r²SCAN gives the neutral point defect Vac$_{P}$ in rock-salt PZr (32 atoms per supercell) an average outward displacement of the defect's nearest neighbors of 0.133 Å and a largest atomic shift in the host crystal of 0.133 Å. GGA-PBEsol predicts that the neutral point defect Ag$_{Au}$ in AgAuIn (F$\bar{4}$3m, no. 216) (24 atoms per supercell) has an average outward displacement of the defect's nearest neighbors of -0.007 Å and a largest atomic shift in the host crystal of 0.024 Å.